Computed values

Ru2ZnIn4Sn (P42/m), temperature: 600, bands: hse06, carriers: holes, doping: 19
functional: perturbation theory (r2SCAN)
optical dielectric constant (AMSET input): 22.4

triclinic Ga₄HgAs₄Te (P1), start: r²SCAN, carriers: electrons
functional: G0W0 from r2SCAN, with spin-orbit coupling where it matters, averaged at 300 K, over all directions
⟨m_e*⟩ (G₀W₀): 0.05 mₑ

monoclinic Zr₂CO (C2/c)
functional: anisotropic Eliashberg theory in r2SCAN
r2SCAN superconducting critical temperature from the anisotropic Eliashberg equations: 2.9 K

orthorhombic silver aluminum diselenide (P2₁2₁2₁), temperature: 300
functional: r2SCAN+rVV10
isotropic average of the lattice thermal conductivity tensor at 300 K without isotopic disorder (phonon Boltzmann equation, r2SCAN meta-GGA): 0.37 W/m·K
r2SCAN BTE 4ph share of heat-carrying phonon scattering at T = 300 K: 20.1 %
MFP below which phonons contribute 50% of κ_lat at 300 K (r²SCAN, BTE): 2.7 nm

Li2NiGe3O8 (P4332)
functional: r2SCAN+U
remark: the magnetic order is undecided
net magnetic moment μ: 0.14 μB/atom

hexagonal magnesium selenide (P6₃/mmc), (101̄0) slab
functional: r2SCAN+rVV10
ionization energy: 5.72 eV

CaWON2 (P32)
functional: HSE06 with spin-orbit coupling
E_g^dir − E_g (HSE06+SOC): 0.13 eV

CdTi3O7 (Cc)
functional: HSE06
remark: without LO-TO splitting
highest-frequency Γ mode without LO–TO splitting: 890 cm⁻¹